Simulation summary

Task: estimate the revPBE result for the (11-20) surface of Al2NP (space group P3m1) (5.2 Å film).
Answer: ionization potential 5.31 eV

Task: estimate the GGA-PBEsol result for a Mg2Cd2HgTeSe4(100) slab (space group C2, no. 5) (14.5 Å thick film) (remark: doubtful: the cells may differ in a second way, such as a distortion that only some of them made, so their differences needn't come from the stated change).
Answer: ionization potential 5.57 eV

Q: What does PBE+D3(BJ) give for a free-standing 2D crystal of CaMg2I6 (space group C2/m, no. 12) (1-layer-thick film)?
A: The ionization potential is 6.41 eV.

Task: estimate the LDA result for an InGaAlN3(010) slab (space group Cm, no. 8) (4.9 Å thick film).
Answer: ionization potential 5.26 eV